Relaxed structures from a DFT study of Fe on Hf's site in HfZrO4 (P-1)

They can include metastable forms and reference structures, such as a clean host or a free molecule. Learned potentials proposed many of the starting structures, and made any amorphous part.

A periodic cell (FeHf11O48Zr12, charge -2, atomic moments summing to 3.9 μB), relaxed in r2SCAN with forces of up to 0.22 eV/Å left:
72
Lattice="-6.0065 5.1987 -5.2178 -6.0416 -5.2094 -5.2139 -3.3502 0.0228 10.493" pbc="T T T"
O -8.528 -0.887 -6.998
Zr -10.253 0.25 -6.744
Hf -7.333 -2.404 -6.28
Hf -7.327 2.829 -6.283
O -9.043 1.749 -5.995
O -10.939 -1.274 -5.316
O -6.353 -3.964 -5.158
O -6.254 1.291 -5.085
O -11.361 1.297 -5.047
O -8.131 -1.75 -4.393
O -8.071 3.477 -4.391
Hf -9.836 -2.822 -4.13
Hf -9.781 2.385 -4.092
Zr -6.869 -0.289 -3.685
Zr -12.046 -0.212 -3.671
O -8.617 0.869 -3.394
O -10.467 -1.36 -2.708
O -5.339 -1.343 -2.652
O -5.311 3.83 -2.718
O -5.824 1.356 -2.475
O -5.927 -3.936 -2.385
O -10.937 1.351 -2.445
O -12.764 -0.872 -1.753
O -7.662 -0.902 -1.767
O -2.486 -0.858 -1.773
O -7.64 4.305 -1.774
Zr -9.36 0.221 -1.482
Zr -4.244 0.202 -1.509
Zr -14.497 0.271 -1.453
Hf -6.445 -2.4 -1.084
Hf -6.451 2.827 -1.071
O -8.201 -3.458 -0.777
O -8.164 1.733 -0.77
O -3.068 1.76 -0.814
O -10.04 -1.281 -0.092
O -4.882 -1.279 -0.072
O -5.377 1.272 0.135
O -10.481 1.283 0.163
O -7.222 -1.733 0.832
O -7.196 3.465 0.841
O -12.345 -1.761 0.858
Hf -8.954 -2.803 1.116
Hf -8.927 2.398 1.126
Zr -6.032 -0.226 1.546
Zr -0.848 -0.16 1.523
Zr -11.212 -0.194 1.577
O -7.774 -4.323 1.808
O -7.757 0.885 1.823
O -2.639 0.874 1.802
O -12.906 0.839 1.87
O -4.447 -1.354 2.527
O -9.568 -1.335 2.525
O -9.547 3.856 2.546
O -4.939 1.363 2.748
O -10.068 -3.808 2.753
O -10.062 1.376 2.787
O -6.749 -0.855 3.462
Zr -3.336 0.228 3.725
Zr -8.495 0.229 3.759
Hf -5.61 -2.379 4.211
Hf -5.567 2.826 4.165
O -7.295 -3.461 4.407
O -7.288 1.754 4.454
O -3.956 -1.267 5.132
O -9.191 -1.204 5.122
O -9.087 3.949 5.168
O -4.48 1.285 5.357
O -6.256 -1.692 6.06
Fe -7.989 -2.762 6.313
Hf -8.038 2.399 6.365
Zr -5.134 -0.225 6.772
O -6.874 0.883 7.064

A periodic cell (FeHf11O48Zr12, atomic moments summing to 3.9 μB), relaxed in r2SCAN with forces of up to 0.29 eV/Å left:
72
Lattice="-6.0065 5.1987 -5.2178 -6.0416 -5.2094 -5.2139 -3.3502 0.0228 10.493" pbc="T T T"
O -8.559 -0.866 -7.047
Zr -10.304 0.256 -6.723
Hf -7.365 -2.36 -6.298
Hf -7.342 2.808 -6.287
O -9.057 1.733 -6.008
O -10.937 -1.273 -5.32
O -6.247 1.263 -5.099
O -6.098 -3.841 -5.018
O -11.357 1.289 -5.03
O -8.124 -1.718 -4.441
O -8.078 3.486 -4.407
Hf -9.826 -2.823 -4.124
Hf -9.765 2.381 -4.101
Zr -6.861 -0.283 -3.674
Zr -12.047 -0.222 -3.676
O -8.604 0.875 -3.387
O -10.466 -1.362 -2.702
O -5.345 -1.402 -2.684
O -5.322 3.824 -2.712
O -5.813 1.34 -2.475
O -10.927 1.353 -2.459
O -5.974 -3.987 -2.302
O -7.651 -0.913 -1.774
O -2.512 -0.898 -1.815
O -7.668 4.284 -1.775
O -12.763 -0.862 -1.748
Zr -14.492 0.215 -1.46
Zr -9.347 0.215 -1.493
Zr -4.254 0.18 -1.509
Hf -6.45 -2.412 -1.067
Hf -6.458 2.813 -1.068
O -8.219 -3.448 -0.751
O -8.179 1.733 -0.754
O -3.01 1.71 -0.792
O -10.047 -1.256 -0.066
O -4.891 -1.279 -0.075
O -5.356 1.282 0.135
O -10.515 1.307 0.157
O -12.376 -1.71 0.85
O -7.222 -1.733 0.85
O -7.211 3.472 0.833
Hf -8.939 -2.797 1.135
Hf -8.926 2.389 1.137
Zr -6.019 -0.218 1.547
Zr -11.196 -0.186 1.555
Zr -0.852 -0.174 1.566
O -7.788 -4.332 1.825
O -7.754 0.884 1.832
O -2.61 0.903 1.826
O -12.997 0.97 1.781
O -4.427 -1.354 2.525
O -9.599 -1.34 2.539
O -9.55 3.858 2.551
O -10.097 -3.859 2.812
O -10.071 1.37 2.772
O -4.925 1.363 2.761
O -6.722 -0.846 3.481
Zr -3.34 0.246 3.739
Zr -8.468 0.238 3.753
Hf -5.529 -2.377 4.12
Hf -5.556 2.828 4.172
O -7.263 -3.427 4.334
O -7.288 1.772 4.457
O -9.097 -1.268 5.153
O -4.07 -1.252 5.18
O -9.129 3.969 5.166
O -4.488 1.308 5.399
Fe -7.888 -2.802 6.095
O -6.424 -1.798 6.06
Hf -8.043 2.402 6.362
Zr -5.135 -0.184 6.816
O -6.871 0.876 7.049

A periodic cell (FeHf11O48Zr12, charge +2), relaxed in r2SCAN with forces of up to 0.34 eV/Å left:
72
Lattice="-6.0065 5.1987 -5.2178 -6.0416 -5.2094 -5.2139 -3.3502 0.0228 10.493" pbc="T T T"
O -10.039 1.259 -8.693
O -8.572 -0.856 -7.125
Zr -10.323 0.166 -6.619
Hf -7.374 -2.385 -6.302
Hf -7.358 2.795 -6.306
O -9.065 1.689 -6.038
O -10.954 -1.301 -5.297
O -6.234 1.255 -5.117
O -6.206 -3.822 -5.043
O -11.357 1.274 -5.003
O -8.156 -1.678 -4.496
O -8.111 3.494 -4.456
Hf -9.834 -2.824 -4.108
Hf -9.778 2.377 -4.118
Zr -6.868 -0.292 -3.718
Zr -12.064 -0.221 -3.645
O -8.601 0.873 -3.403
O -5.332 -1.624 -2.899
O -10.47 -1.358 -2.69
O -5.316 3.806 -2.71
O -5.807 1.286 -2.484
O -10.914 1.356 -2.438
O -5.998 -4.106 -2.219
O -2.538 -0.94 -1.878
O -7.595 -0.919 -1.816
O -7.689 4.239 -1.824
O -12.769 -0.825 -1.718
Zr -9.326 0.208 -1.514
Zr -4.213 0.214 -1.517
Zr -14.525 0.225 -1.426
Hf -6.463 -2.437 -1.081
Hf -6.475 2.784 -1.075
O -3.01 1.687 -0.786
O -8.181 -3.507 -0.729
O -8.192 1.715 -0.746
O -4.904 -1.287 -0.167
O -9.999 -1.263 -0.067
O -5.348 1.287 0.129
O -10.576 1.306 0.18
O -7.216 -1.727 0.814
O -12.39 -1.619 0.828
O -7.235 3.496 0.82
Hf -8.905 -2.824 1.125
Hf -8.94 2.407 1.133
Zr -11.046 -0.266 1.542
Zr -6.024 -0.212 1.502
Zr -0.878 -0.196 1.529
O -7.759 0.895 1.83
O -2.595 0.925 1.839
O -7.751 -4.28 1.91
O -9.574 -1.355 2.53
O -4.442 -1.344 2.485
O -9.548 3.875 2.549
O -10.102 -3.86 2.799
O -10.081 1.358 2.758
O -4.928 1.364 2.755
O -6.735 -0.862 3.442
Zr -3.349 0.238 3.718
Zr -8.439 0.266 3.744
Hf -5.521 -2.362 4.108
Hf -5.547 2.842 4.169
O -7.335 -3.336 4.467
O -7.265 1.779 4.457
O -9.063 -1.302 5.116
O -4.081 -1.262 5.161
O -9.142 3.963 5.163
O -4.472 1.323 5.38
O -6.489 -1.643 5.977
Fe -7.926 -2.663 6.089
Hf -8.037 2.414 6.353
Zr -5.123 -0.147 6.799
O -6.839 0.937 7.066

A periodic cell (FeHf11O48Zr12, charge +2, atomic moments summing to 3.7 μB), relaxed in r2SCAN with forces of up to 0.26 eV/Å left:
72
Lattice="-6.0065 5.1987 -5.2178 -6.0416 -5.2094 -5.2139 -3.3502 0.0228 10.493" pbc="T T T"
O -8.574 -0.865 -7.096
Zr -10.28 0.206 -6.665
Hf -7.366 -2.359 -6.31
Hf -7.351 2.784 -6.301
O -9.062 1.698 -6.007
O -10.925 -1.277 -5.305
O -6.236 1.242 -5.108
O -6.154 -3.834 -4.987
O -11.37 1.284 -5.028
O -8.125 -1.684 -4.478
O -8.11 3.478 -4.429
Hf -9.817 -2.809 -4.096
Hf -9.778 2.369 -4.107
Zr -6.87 -0.282 -3.7
Zr -12.057 -0.217 -3.647
O -8.598 0.872 -3.389
O -5.326 -1.703 -2.873
O -10.455 -1.35 -2.689
O -5.337 3.799 -2.712
O -5.786 1.258 -2.459
O -10.921 1.353 -2.439
O -6.042 -4.11 -2.235
O -7.58 -0.908 -1.802
O -2.505 -0.917 -1.828
O -7.671 4.264 -1.807
O -12.766 -0.843 -1.736
Zr -9.332 0.214 -1.498
Zr -4.181 0.216 -1.478
Zr -14.503 0.202 -1.432
Hf -6.42 2.778 -1.057
Hf -6.484 -2.428 -1.033
O -8.158 1.737 -0.767
O -2.993 1.7 -0.776
O -8.211 -3.485 -0.716
O -4.909 -1.28 -0.15
O -10.028 -1.246 -0.057
O -10.517 1.316 0.154
O -5.326 1.298 0.151
O -12.4 -1.653 0.842
O -7.23 -1.712 0.832
O -7.224 3.514 0.802
Hf -8.926 2.41 1.13
Hf -8.928 -2.793 1.157
Zr -11.153 -0.192 1.532
Zr -6.021 -0.215 1.522
Zr -0.886 -0.218 1.506
O -7.74 0.914 1.829
O -2.595 0.916 1.848
O -13.123 1.131 1.79
O -7.743 -4.261 1.919
O -9.609 -1.322 2.538
O -4.427 -1.342 2.5
O -9.537 3.875 2.545
O -10.089 -3.86 2.837
O -10.072 1.37 2.757
O -4.925 1.372 2.773
O -6.731 -0.867 3.439
Zr -8.433 0.256 3.73
Zr -3.379 0.267 3.737
Hf -5.527 -2.365 4.118
Hf -5.557 2.845 4.183
O -7.317 -3.387 4.485
O -7.27 1.769 4.463
O -9.042 -1.299 5.147
O -4.081 -1.25 5.157
O -9.145 3.952 5.162
O -4.483 1.327 5.414
O -6.439 -1.731 6.033
Fe -7.938 -2.702 6.116
Hf -8.032 2.393 6.359
Zr -5.118 -0.165 6.817
O -6.854 0.885 7.075

A periodic cell (FeHf11O48Zr12, charge +4), relaxed in r2SCAN with forces of up to 0.58 eV/Å left:
72
Lattice="-6.0065 5.1987 -5.2178 -6.0416 -5.2094 -5.2139 -3.3502 0.0228 10.493" pbc="T T T"
O -8.538 -0.857 -7.036
Zr -10.234 0.151 -6.648
Hf -7.286 -2.338 -6.253
Hf -7.366 2.79 -6.332
O -9.087 1.715 -6.05
O -10.911 -1.265 -5.288
O -6.066 -3.876 -5.062
O -11.408 1.285 -5.074
O -6.266 1.312 -5.114
O -8.147 3.512 -4.454
O -8.117 -1.67 -4.438
Hf -9.838 2.414 -4.154
Hf -9.814 -2.774 -4.058
Zr -12.058 -0.211 -3.654
Zr -6.972 -0.147 -3.743
O -8.649 0.891 -3.449
O -5.356 -2.509 -2.974
O -10.443 -1.33 -2.659
O -5.327 3.9 -2.714
O -5.778 1.318 -2.464
O -10.911 1.371 -2.481
O -5.921 -3.721 -2.395
O -2.578 -0.93 -1.86
O -7.478 -0.84 -1.823
O -7.608 4.362 -1.788
O -12.762 -0.85 -1.731
Zr -14.527 0.141 -1.489
Zr -9.345 0.227 -1.492
Zr -4.14 0.342 -1.421
Hf -6.463 2.82 -1.049
Hf -6.596 -2.355 -0.834
O -8.188 1.758 -0.784
O -8.243 -3.456 -0.686
O -2.937 1.729 -0.721
O -4.939 -1.229 -0.165
O -9.99 -1.248 -0.04
O -10.536 1.304 0.134
O -5.324 1.353 0.171
O -7.226 3.501 0.82
O -12.361 -1.677 0.874
O -7.253 -1.709 0.948
Hf -8.933 2.406 1.124
Hf -8.989 -2.832 1.208
Zr -11.081 -0.228 1.537
Zr -0.948 -0.243 1.504
Zr -6.018 -0.132 1.567
O -13.05 0.922 1.669
O -7.757 0.914 1.847
O -7.779 -4.316 1.867
O -2.575 0.952 1.867
O -4.426 -1.322 2.491
O -9.579 3.864 2.54
O -9.579 -1.346 2.589
O -10.091 1.362 2.749
O -10.118 -3.865 2.822
O -4.911 1.379 2.785
O -6.707 -0.814 3.509
Zr -3.353 0.247 3.757
Zr -8.449 0.259 3.78
Hf -5.504 -2.349 4.073
Hf -5.543 2.835 4.202
O -7.267 -3.431 4.368
O -7.277 1.79 4.483
O -4.101 -1.255 5.17
O -9.065 -1.237 5.213
O -9.169 3.946 5.156
O -4.507 1.317 5.416
Fe -7.799 -2.999 6.031
O -6.496 -1.83 6.025
Hf -8.036 2.437 6.358
Zr -5.159 -0.165 6.805
O -6.89 0.879 7.079

A periodic cell (FeHf11O48Zr12, charge +4, atomic moments summing to 2 μB), relaxed in r2SCAN with forces of up to 0.32 eV/Å left:
72
Lattice="-6.0065 5.1987 -5.2178 -6.0416 -5.2094 -5.2139 -3.3502 0.0228 10.493" pbc="T T T"
O -8.583 -0.869 -7.06
Zr -10.308 0.196 -6.688
Hf -7.33 -2.377 -6.303
Hf -7.322 2.772 -6.315
O -9.045 1.679 -6.006
O -10.929 -1.274 -5.306
O -6.226 1.233 -5.118
O -6.155 -3.835 -4.991
O -11.377 1.286 -5.047
O -8.126 -1.677 -4.467
O -8.112 3.457 -4.425
Hf -9.836 -2.795 -4.096
Hf -9.815 2.383 -4.112
Zr -6.837 -0.282 -3.703
Zr -12.035 -0.208 -3.653
O -8.591 0.869 -3.435
O -5.355 -1.773 -2.882
O -10.446 -1.341 -2.68
O -5.33 3.795 -2.714
O -5.79 1.264 -2.468
O -10.914 1.358 -2.455
O -6.079 -4.055 -2.269
O -7.562 -0.866 -1.781
O -2.513 -0.926 -1.795
O -7.615 4.332 -1.772
O -12.762 -0.856 -1.74
Zr -9.341 0.211 -1.491
Zr -4.174 0.248 -1.464
Zr -14.51 0.199 -1.425
Hf -6.436 2.786 -1.072
Hf -6.487 -2.402 -1.025
O -2.983 1.719 -0.769
O -8.188 1.761 -0.786
O -8.211 -3.456 -0.719
O -4.908 -1.268 -0.134
O -10.023 -1.241 -0.047
O -10.525 1.308 0.146
O -5.334 1.314 0.147
O -12.391 -1.663 0.848
O -7.226 3.498 0.831
O -7.238 -1.696 0.858
Hf -8.951 2.416 1.126
Hf -8.961 -2.799 1.163
Zr -11.156 -0.188 1.531
Zr -5.979 -0.187 1.54
Zr -0.89 -0.231 1.501
O -7.728 0.921 1.819
O -2.614 0.901 1.807
O -13.166 1.105 1.803
O -7.74 -4.269 1.893
O -9.617 -1.323 2.543
O -4.421 -1.346 2.511
O -9.54 3.87 2.55
O -10.073 1.358 2.745
O -10.087 -3.868 2.826
O -4.912 1.375 2.768
O -6.734 -0.859 3.442
Zr -8.452 0.237 3.732
Zr -3.352 0.245 3.741
Hf -5.535 -2.372 4.127
Hf -5.531 2.835 4.183
O -7.257 1.759 4.449
O -7.32 -3.394 4.48
O -9.031 -1.314 5.151
O -4.078 -1.259 5.164
O -9.148 3.936 5.159
O -4.478 1.318 5.407
O -6.436 -1.741 6.049
Fe -7.929 -2.711 6.127
Hf -8.032 2.397 6.363
Zr -5.128 -0.178 6.811
O -6.854 0.892 7.082

A periodic cell (FeHf11O48Zr12, charge +4, atomic moments summing to 2 μB), relaxed in r2SCAN with forces of up to 0.32 eV/Å left:
72
Lattice="-6.0065 5.1987 -5.2178 -6.0416 -5.2094 -5.2139 -3.3502 0.0228 10.493" pbc="T T T"
O -8.576 -0.874 -7.09
Zr -10.284 0.179 -6.657
Hf -7.347 -2.365 -6.302
Hf -7.334 2.776 -6.312
O -9.051 1.683 -6.022
O -10.922 -1.285 -5.299
O -6.237 1.245 -5.116
O -6.147 -3.832 -4.982
O -11.371 1.28 -5.045
O -8.129 -1.676 -4.468
O -8.121 3.472 -4.43
Hf -9.825 -2.797 -4.089
Hf -9.803 2.379 -4.112
Zr -6.867 -0.271 -3.702
Zr -12.041 -0.214 -3.65
O -8.594 0.876 -3.411
O -5.368 -1.81 -2.9
O -10.451 -1.345 -2.676
O -5.336 3.802 -2.713
O -5.779 1.251 -2.47
O -10.915 1.355 -2.454
O -6.086 -4.092 -2.23
O -7.574 -0.889 -1.788
O -2.525 -0.941 -1.835
O -7.636 4.308 -1.778
O -12.775 -0.862 -1.735
Zr -9.342 0.21 -1.492
Zr -4.168 0.24 -1.46
Zr -14.508 0.192 -1.433
Hf -6.419 2.773 -1.066
Hf -6.489 -2.407 -1.012
O -8.167 1.748 -0.782
O -2.975 1.702 -0.766
O -8.2 -3.48 -0.716
O -4.905 -1.272 -0.143
O -10.025 -1.247 -0.047
O -10.523 1.317 0.15
O -5.327 1.311 0.146
O -12.406 -1.636 0.844
O -7.222 3.509 0.81
O -7.238 -1.703 0.852
Hf -8.935 2.42 1.125
Hf -8.946 -2.792 1.165
Zr -11.128 -0.187 1.532
Zr -6 -0.195 1.529
Zr -0.898 -0.229 1.493
O -7.729 0.925 1.822
O -2.602 0.911 1.832
O -13.161 1.147 1.795
O -7.737 -4.263 1.902
O -9.607 -1.321 2.548
O -4.422 -1.34 2.51
O -9.539 3.877 2.547
O -10.07 1.367 2.749
O -10.082 -3.857 2.831
O -4.922 1.372 2.768
O -6.738 -0.877 3.449
Zr -3.381 0.247 3.739
Zr -8.443 0.254 3.729
Hf -5.517 -2.376 4.115
Hf -5.541 2.837 4.183
O -7.305 -3.397 4.485
O -7.252 1.751 4.473
O -9.037 -1.297 5.145
O -4.08 -1.254 5.165
O -9.149 3.945 5.16
O -4.473 1.325 5.403
O -6.457 -1.72 6.042
Fe -7.959 -2.692 6.093
Hf -8.039 2.397 6.361
Zr -5.109 -0.164 6.812
O -6.835 0.908 7.085

A periodic cell (FeHf11O48Zr12, charge -4), relaxed in r2SCAN with forces of up to 0.20 eV/Å left:
72
Lattice="-6.0065 5.1987 -5.2178 -6.0416 -5.2094 -5.2139 -3.3502 0.0228 10.493" pbc="T T T"
O -8.565 -0.928 -7.069
Zr -10.259 0.276 -6.893
Hf -7.355 -2.381 -6.318
Hf -7.369 2.801 -6.299
O -9.054 1.712 -5.96
O -10.943 -1.255 -5.309
O -6.552 -3.945 -5.247
O -11.392 1.313 -5.083
O -6.248 1.288 -5.073
O -8.165 -1.72 -4.413
O -8.091 3.449 -4.409
Hf -9.834 -2.812 -4.143
Hf -9.789 2.375 -4.101
Zr -6.867 -0.295 -3.701
Zr -12.042 -0.195 -3.674
O -8.616 0.881 -3.377
O -10.481 -1.357 -2.712
O -5.29 3.789 -2.683
O -5.413 -1.23 -2.569
O -5.919 -3.844 -2.484
O -5.843 1.373 -2.483
O -10.948 1.341 -2.45
O -7.748 -0.963 -1.805
O -12.793 -0.928 -1.783
O -2.499 -0.856 -1.773
O -7.614 4.31 -1.788
Zr -9.359 0.239 -1.494
Zr -4.257 0.204 -1.521
Zr -14.526 0.242 -1.346
Hf -6.433 -2.36 -1.092
Hf -6.427 2.842 -1.071
O -8.16 -3.496 -0.758
O -8.129 1.717 -0.763
O -3.111 1.791 -0.822
O -10.045 -1.281 -0.111
O -4.869 -1.276 -0.046
O -5.387 1.27 0.135
O -10.44 1.294 0.16
O -12.368 -1.712 0.828
O -7.24 -1.683 0.784
O -7.208 3.502 0.827
Hf -8.927 -2.82 1.115
Hf -8.907 2.407 1.129
Zr -0.804 -0.169 1.484
Zr -11.155 -0.204 1.56
Zr -6.012 -0.234 1.553
O -7.714 0.914 1.837
O -2.648 0.895 1.806
O -7.717 -4.245 1.887
O -12.615 1.072 1.976
O -4.447 -1.352 2.538
O -9.546 -1.322 2.485
O -9.569 3.85 2.533
O -10.05 -3.789 2.725
O -10.003 1.364 2.801
O -4.949 1.356 2.758
O -6.8 -0.937 3.406
Zr -3.318 0.217 3.708
Zr -8.488 0.224 3.771
Hf -5.57 2.831 4.16
Hf -5.661 -2.374 4.294
O -7.247 1.697 4.488
O -7.256 -3.567 4.596
O -3.903 -1.274 5.118
O -9.294 -1.147 5.065
O -9.132 3.829 5.131
O -4.454 1.287 5.349
O -6.243 -1.579 6.006
Fe -8.217 -3.821 6.283
Hf -8.05 2.4 6.368
Zr -5.126 -0.211 6.775
O -6.853 0.933 7.095

A periodic cell (FeHf11O48Zr12, charge -4, atomic moments summing to 2.3 μB), relaxed in r2SCAN with forces of up to 0.13 eV/Å left:
72
Lattice="-6.0065 5.1987 -5.2178 -6.0416 -5.2094 -5.2139 -3.3502 0.0228 10.493" pbc="T T T"
O -8.508 -0.87 -6.985
Zr -10.252 0.276 -6.776
Hf -7.33 -2.404 -6.285
Hf -7.324 2.834 -6.274
O -9.029 1.759 -5.989
O -10.928 -1.262 -5.318
O -6.436 -3.974 -5.208
O -11.355 1.31 -5.054
O -6.244 1.293 -5.085
O -8.133 -1.762 -4.388
O -8.054 3.459 -4.372
Hf -9.845 -2.823 -4.14
Hf -9.777 2.385 -4.084
Zr -6.866 -0.292 -3.681
Zr -12.033 -0.207 -3.675
O -8.63 0.849 -3.403
O -10.455 -1.368 -2.705
O -5.292 3.832 -2.717
O -5.344 -1.301 -2.616
O -10.937 1.356 -2.452
O -5.833 1.374 -2.486
O -5.974 -3.926 -2.387
O -7.655 -0.896 -1.758
O -2.477 -0.845 -1.762
O -7.623 4.322 -1.763
O -12.749 -0.856 -1.742
Zr -9.369 0.219 -1.485
Zr -4.26 0.2 -1.508
Zr -14.501 0.277 -1.446
Hf -6.446 -2.397 -1.066
Hf -6.45 2.841 -1.073
O -8.209 -3.442 -0.784
O -8.17 1.748 -0.784
O -3.089 1.789 -0.837
O -10.029 -1.284 -0.084
O -4.867 -1.277 -0.057
O -5.391 1.274 0.115
O -10.482 1.283 0.167
O -12.331 -1.777 0.865
O -7.209 -1.757 0.852
O -7.178 3.439 0.856
Hf -8.948 -2.812 1.11
Hf -8.916 2.395 1.125
Zr -0.829 -0.142 1.523
Zr -11.195 -0.197 1.592
Zr -6.008 -0.225 1.561
O -7.795 -4.358 1.784
O -12.893 0.809 1.849
O -7.775 0.861 1.81
O -2.665 0.857 1.781
O -4.425 -1.375 2.546
O -9.546 -1.346 2.533
O -9.54 3.851 2.554
O -10.073 -3.805 2.734
O -4.963 1.382 2.738
O -10.061 1.387 2.796
O -6.725 -0.826 3.485
Zr -3.352 0.226 3.713
Zr -8.492 0.227 3.756
Hf -5.612 -2.375 4.226
Hf -5.558 2.831 4.165
O -7.296 -3.448 4.354
O -7.29 1.769 4.442
O -9.2 -1.193 5.125
O -3.934 -1.271 5.152
O -9.079 3.939 5.166
O -4.49 1.279 5.353
O -6.257 -1.713 6.07
Fe -8.061 -2.822 6.355
Hf -8.032 2.404 6.367
Zr -5.137 -0.24 6.766
O -6.885 0.871 7.053

A periodic cell (FeHf11O48Zr12, charge -1, atomic moments summing to 4.8 μB), relaxed in r2SCAN with forces of up to 0.13 eV/Å left:
72
Lattice="-6.0065 5.1987 -5.2178 -6.0416 -5.2094 -5.2139 -3.3502 0.0228 10.493" pbc="T T T"
O -8.541 -0.884 -7.019
Zr -10.268 0.239 -6.726
Hf -7.341 -2.395 -6.284
Hf -7.336 2.819 -6.291
O -9.052 1.74 -6
O -10.936 -1.278 -5.317
O -6.278 -3.913 -5.107
O -6.251 1.287 -5.092
O -11.366 1.287 -5.049
O -8.136 -1.734 -4.413
O -8.08 3.481 -4.401
Hf -9.837 -2.824 -4.122
Hf -9.783 2.385 -4.1
Zr -6.88 -0.274 -3.699
Zr -12.051 -0.219 -3.665
O -8.622 0.875 -3.395
O -10.467 -1.36 -2.701
O -5.329 -1.404 -2.721
O -5.313 3.831 -2.717
O -5.819 1.343 -2.48
O -5.912 -3.932 -2.386
O -10.938 1.354 -2.449
O -7.639 -0.903 -1.779
O -2.5 -0.876 -1.791
O -7.64 4.307 -1.776
O -12.77 -0.868 -1.747
Zr -9.354 0.22 -1.49
Zr -4.242 0.201 -1.516
Zr -14.502 0.26 -1.437
Hf -6.451 -2.408 -1.08
Hf -6.453 2.82 -1.075
O -8.2 -3.464 -0.764
O -8.168 1.734 -0.767
O -3.046 1.733 -0.799
O -10.04 -1.272 -0.081
O -4.894 -1.281 -0.094
O -5.369 1.276 0.132
O -10.492 1.29 0.163
O -12.36 -1.729 0.85
O -7.225 -1.733 0.83
O -7.205 3.471 0.832
Hf -8.948 -2.804 1.125
Hf -8.927 2.395 1.132
Zr -6.029 -0.225 1.542
Zr -0.85 -0.17 1.526
Zr -11.191 -0.199 1.571
O -7.768 -4.308 1.84
O -12.924 0.913 1.848
O -7.755 0.887 1.826
O -2.625 0.887 1.811
O -4.443 -1.353 2.521
O -9.582 -1.337 2.528
O -9.552 3.859 2.544
O -10.076 -3.829 2.775
O -10.065 1.374 2.782
O -4.934 1.362 2.753
O -6.748 -0.864 3.461
Zr -3.34 0.231 3.725
Zr -8.487 0.233 3.756
Hf -5.584 -2.377 4.179
Hf -5.564 2.828 4.166
O -7.287 -3.445 4.451
O -7.282 1.754 4.461
O -4.001 -1.267 5.142
O -9.17 -1.221 5.131
O -9.106 3.951 5.164
O -4.479 1.29 5.373
O -6.322 -1.722 6.063
Fe -7.928 -2.792 6.325
Hf -8.038 2.403 6.364
Zr -5.139 -0.217 6.783
O -6.865 0.892 7.063

A periodic cell (FeHf11O48Zr12, charge +1, atomic moments summing to 2.9 μB), relaxed in r2SCAN with forces of up to 0.22 eV/Å left:
72
Lattice="-6.0065 5.1987 -5.2178 -6.0416 -5.2094 -5.2139 -3.3502 0.0228 10.493" pbc="T T T"
O -8.578 -0.853 -7.089
Zr -10.325 0.234 -6.682
Hf -7.366 -2.355 -6.311
Hf -7.353 2.802 -6.293
O -9.058 1.712 -6.007
O -10.943 -1.276 -5.306
O -6.237 1.25 -5.108
O -6.147 -3.826 -5.003
O -11.351 1.291 -4.995
O -8.137 -1.69 -4.478
O -8.095 3.493 -4.433
Hf -9.833 -2.813 -4.102
Hf -9.759 2.376 -4.1
Zr -6.86 -0.295 -3.706
Zr -12.054 -0.218 -3.646
O -8.591 0.868 -3.39
O -5.314 -1.668 -2.894
O -10.461 -1.357 -2.687
O -5.324 3.791 -2.704
O -5.799 1.278 -2.471
O -10.905 1.352 -2.427
O -6.026 -4.101 -2.218
O -7.574 -0.928 -1.811
O -2.521 -0.915 -1.836
O -7.711 4.226 -1.804
O -12.767 -0.847 -1.725
Zr -9.316 0.209 -1.494
Zr -4.2 0.224 -1.487
Zr -14.507 0.22 -1.421
Hf -6.463 -2.471 -1.068
Hf -6.462 2.804 -1.068
O -3.002 1.707 -0.781
O -8.214 -3.484 -0.718
O -8.161 1.704 -0.734
O -4.907 -1.282 -0.156
O -10.031 -1.25 -0.059
O -5.339 1.295 0.146
O -10.522 1.316 0.166
O -12.391 -1.664 0.843
O -7.228 -1.727 0.823
O -7.225 3.501 0.823
Hf -8.931 -2.799 1.148
Hf -8.927 2.4 1.14
Zr -11.161 -0.189 1.541
Zr -6.025 -0.224 1.516
Zr -0.859 -0.187 1.568
O -7.742 0.905 1.837
O -2.602 0.92 1.834
O -13.098 1.142 1.77
O -7.751 -4.271 1.911
O -9.61 -1.325 2.53
O -4.444 -1.35 2.495
O -9.542 3.875 2.554
O -10.096 -3.854 2.823
O -10.07 1.374 2.765
O -4.925 1.366 2.764
O -6.735 -0.871 3.446
Zr -3.343 0.238 3.725
Zr -8.442 0.254 3.736
Hf -5.525 -2.366 4.12
Hf -5.549 2.836 4.179
O -7.304 -3.384 4.479
O -7.268 1.767 4.467
O -9.057 -1.294 5.129
O -4.072 -1.257 5.162
O -9.135 3.96 5.171
O -4.485 1.319 5.407
O -6.427 -1.712 6.03
Fe -7.907 -2.696 6.127
Hf -8.039 2.398 6.362
Zr -5.119 -0.171 6.811
O -6.851 0.899 7.07
